Calculated properties

According to r2SCAN+rVV10, Tl2CdSiSe4 (space group I-42m) has a net magnetic moment of 0.00 μB per atom.
According to DFT-r2SCAN, SnSiO4 (space group I41/a) has a net magnetic moment of 0.00 μB per atom.
According to rev-vdW-DF2, RaAc2Te3S3 (space group Pmmn) has a formation energy of -1.71 eV per atom.
At the DFT-PBEsol level, Sc2PtAg (space group Fm-3m) (wavelength: 633, thickness: 10) shows a mean absorption of a small sphere in water from 400 to 700 nm of 23.7 μm² per μm³, a mean absorption of a small sphere in water from 700 to 1350 nm of 9.4 μm² per μm³ and a mean ε2 of the transitions between bands from 800 to 2500 nm of 28.0.
According to DFT-r2SCAN, Na2Al2SeS3 (space group Fmm2) has a net magnetic moment of 0.00 μB per atom.
According to r2SCAN+rVV10, RbFeSe2 (space group P42/mmc) has a largest atomic moment of 3.46 μB, a magnetisation of 0.00 T and a lead of parallel spins over the best other order of -426.4 meV per magnetic atom. Experiment gives RbFeSe2 (C2/c) an ordered moment of 2.66 μB (for Fe, moment perpendicular to chain).
At the DFT-r2SCAN level, LaPdSn (space group P63/mmc) shows a calculated band gap of 0.00 eV.
At the DFT-r2SCAN level, CaPtSi3 (space group I4mm) shows a density of 6.04 g/cm³, an energy above competing phases of 13 meV/atom, a cohesive energy of 5.03 eV/atom and a states at Fermi level of 0.28 per eV per atom.
According to r2SCAN+rVV10, Li4MnZr2Cl12 (space group Cmmm) (remark: the magnetic order is undecided) has a largest atomic moment of 4.42 μB, a magnetisation of 0.14 T and a lead of parallel spins over the best other order of 0.0 meV per magnetic atom.
According to DFT-r2SCAN, Pd2Te (space group P4/nmm) has a formation energy of -0.28 eV per atom.
According to scattering in proportion to the density of states in r2SCAN with spin-orbit coupling, PtUO4 (space group C2/m) (temperature: 600, doping: 20) has a Seebeck coefficient with 10²⁰ electrons per cm³ at 600 K, with scattering in proportion to the density of states of -364 μV/K and a Seebeck coefficient with 10²⁰ holes per cm³ at 600 K, with scattering in proportion to the density of states of 238 μV/K.
At the DFT-PBEsol level, K3PtH6 (space group P-3m1) shows a volume of 20.0 Å³ per atom.